Crystal	Case	Functional	Remark	Result
reduced-density amorphous InGaZnO₄ (ρ = 4.75 g cm⁻³)	Ga atom (bonded to 4 O at 1.81 to 1.89 Å) (the lower in coupling of 2 such), defect-free quenched configuration #7	r²SCAN	such values missed their lab check; a learned potential made the glass	quadrupole coupling C_Q of ⁷¹Ga -17.0 MHz; field-gradient asymmetry η 0.41
amorphous Ga2O3	Ga atom (bonded to 4 O; 3.82 Å from the defect) at an O vacancy (charge 0; the missing O was bonded to 4 Ga; nearest metals Ga at 1.4 Å, Ga at 2.0 Å, Ga at 2.1 Å, Ga at 2.2 Å and Ga at 3.4 Å)	r²SCAN	such values missed their lab check; a learned potential made the glass	quadrupole coupling C_Q of ⁷¹Ga 23.2 MHz; field-gradient asymmetry η 0.16
amorphous mixed oxide of indium, gallium and zinc in the atomic proportions 1:3:2	Ga atom (bonded to 4 O at 1.81 to 1.93 Å), defect-free quenched configuration #4	r²SCAN with semicore states	such values missed their lab check; a learned potential made the glass; the sign means little, as η is near 1	quadrupole coupling C_Q of ⁷¹Ga 18.2 MHz
amorphous mixed oxide of indium, gallium and zinc in the atomic proportions 2:1:1	Ga atom (bonded to 4 O; 3.46 Å from the defect) at interstitial H (charge -1; as H on metal; nearest metals Zn at 1.5 Å, Ga at 2.1 Å, In at 2.6 Å, In at 3.2 Å and Ga at 3.5 Å)	HSE06 on r²SCAN geometries	such values missed their lab check; a learned potential made the glass; usually not the lowest form at this charge	quadrupole coupling C_Q of ⁷¹Ga 35.5 MHz